Simulation summary

* hexagonal CoGe2 (cobalt digermanide) [P-62m]: r2SCAN+rVV10 total magnetic moment per atom 0.2 μB per atom
* monoclinic Sb2O2S [C2/c]: hybrid DFT (HSE06) computed bandgap 1.6 eV
* HfZrSi2O8 [I-4]: DFT-PBEsol lowest zone-center optical phonon frequency (negative if imaginary) 169.8 1/cm, direction-averaged lattice contribution to the thermal conductivity at 300 K 13.00 W/m·K, in-plane (⊥ c) lattice thermal conductivity at 300 K 14.44 W/m·K, c-axis component of the lattice thermal conductivity tensor at 300 K 10.12 W/m·K, average lattice thermal conductivity of the isotopically pure crystal at 300 K 13.12 W/m·K
* GaBr2I [C2/m]: rev-vdW-DF2 mean atomic volume 34 A^3/atom
* A15 V3As [Pm-3n]: DFT (r2SCAN) mass density 7.265 g/cc, average nearest-neighbor distance 2.422 angstrom, cell length a 4.704 angstrom, average As-site bond length (12 nearest neighbors) 2.630 angstrom; vs experiment: a = 4.75 Å (A15)
* rhombohedral Cd3Hg2Se2Te3 [R3m]: DFT (LDA) (remark: doubtful: it includes the strain energy of another functional's geometry) heat of formation -0.3 eV per atom
* trigonal InGaAl6N8 [P3m1]: r2SCAN+SOC computed bandgap 1.5 eV
* CaAl2B2O7 [R32], at 8 GPa: DFT-PBEsol computed bandgap 5.0 eV
* monoclinic HfMoSn2S8 [C2/m], (010) biaxial strain, ε = +1.5%: TM mean atomic volume 22 A^3/atom
* orthorhombic MgPtO3 [Cmcm]: DFT-PBEsol (remark: doubtful) electron effective mass 1.19 m_e
* rhombohedral HfGe2Si3N8 [R-3m]: PET-OMat-S+D3(BJ) (machine-learned potential) G_H 170.2 GPa, aggregate Young's modulus Y (VRH) 411.4 GPa, C11 497.6 GPa, C12 116.8 GPa, C13 101.7 GPa, C33 480.0 GPa
* tetragonal YIn2Ga2 [I4/mmm]: DFT (r2SCAN) mean atomic volume 24 A^3/atom
* hexagonal VMoS2Se2 [P-6m2]: rVV10 mean atomic volume 20 A^3/atom
* orthorhombic HfNbCN [Pmma]: WC (remark: doubtful: it includes the strain energy of another functional's geometry) heat of formation -1.1 eV per atom
* tetragonal Nb4N5 [I4/m]: DFT-PBEsol lowest zone-center optical phonon frequency (negative if imaginary) 138.2 1/cm
* hexagonal Ba2Ga3Si [P6/mmm], (11-20) biaxial strain, ε = -3%: DFT (r2SCAN) mean atomic volume 26 A^3/atom
* BaSrAl2Ga2O8 [P-3]: DFT (r2SCAN) computed minimum vertical band gap 4.343 eV
* Sr2LaSbO6 [C2/m]: optB88-vdW computed bandgap 3.0 eV
* tetragonal Ni4AgAl5 [P4/mmm]: LDA (VWN) average DOS within approximately ±0.2 eV of the Fermi level 0.359 states/eV per atom
* trigonal MgScZr [P3m1]: DFT (r2SCAN) (remark: doubtful) Fermi velocity averaged over the Fermi surface 1.924 10⁵ m/s
* tetragonal WMo2 [P4/mmm]: DFT (r2SCAN) mean atomic volume 16 A^3/atom
* monoclinic Ba2SrLa3N3O3 [Cm]: DFT-PBEsol (remark: doubtful: it relaxed to a cell whose proportions differ from the given one's by over 8%) incompressibility 96 GPa
* rhombohedral Ta2Ti3Ni [R-3m]: DFT (LDA) computed bandgap 0.0 eV
* orthorhombic BaCdO2 [Pnma]: r2SCAN+D4 lowest zone-center optical phonon frequency (negative if imaginary) 51.63 1/cm, direction-averaged optical dielectric constant 4.649, long-wavelength refractive index n_∞ averaged over polarisation directions 2.156